Calculated properties

Crystal	System	Theory	Remark	log10 of the forward rate constant in s⁻¹ at 200 °C	log10 of the forward rate constant in s⁻¹ at 300 °C	log10 of the forward rate constant in s⁻¹ at 400 °C
the reaction Ru(Me-amd)2(CO)2* → Ru(Me-amd)(CO)2* + Me-amd* on Ru(0001) precovered with 5.0 CH3 per nm²	1.59 nm² cell, Me-amd: N,N'-dimethylacetamidinate	harmonic transition-state theory on RPBE//rev-vdW-DF2	DFT didn't follow the whole path; may be too fast, as any rise to the separated fragments isn't counted; the reactant is unbound in this method, so this means little	8.0	9.0	9.6
(CH$_3$)$_3$CNH$_2$* dissociation to CH$_3$C(CH$_2$)(CH$_3$)NH$_2$* and H* on the Rh(111) surface at a Cp precoverage of 1.9 nm⁻²	surface cell area 1.57 nm²	harmonic transition-state theory on optB88-vdW//rev-vdW-DF2	the same calculation in rev-vdW-DF2 missed its lab check on clean surfaces' barriers; may be too fast, as any rise to the separated fragments isn't counted	4.1	5.5	6.5
the reaction HCOOH* → HCO* + OH* on Mo(110) precovered with 10.7 O per nm²	1.12 nm² cell	harmonic transition-state theory on r2SCAN+rVV10//rev-vdW-DF2	the same calculation in rev-vdW-DF2 missed its lab check on clean surfaces' barriers; the layer rearranges into a lower form than its reference; the layer has a lower arrangement that the search missed; the barrier may be far too high, as the path may not begin at the reactant's lowest pose; counts from the reactant's rearranged layer; the top may be too high, as its layer is in a higher form than the reactant's	7.7	8.6	9.2
reaction Ir(C2H4)2(Cp)* → Ir(C2H4)(Cp)* + C2H4* on Ir(111) precovered with 5.0 O per nm²	surface cell area 1.61 nm²	harmonic transition-state theory on optB88-vdW//rev-vdW-DF2	the same calculation in rev-vdW-DF2 missed its lab check on clean surfaces' barriers; may be too fast, as any rise to the separated fragments isn't counted	1.0	3.4	5.1